Calculated properties

crystal & space group & method & remark & result \\
\hline
cubic ScHfIrPd & F-43m & PBEsol & - & intrinsic resistivity at 300 K 23.6 μΩ·cm \\
KIn2 & Imma & HSE06 & - & average DOS within approximately ±0.2 eV of the Fermi level 0.530 states/eV per atom \\
orthorhombic ZrAl2Si & Cmcm & SCAN+rVV10 & - & E_form -0.46 eV per atom \\
Ag2B2Te3Se & C2 & PBEsol & doubtful & static εr 12.7 \\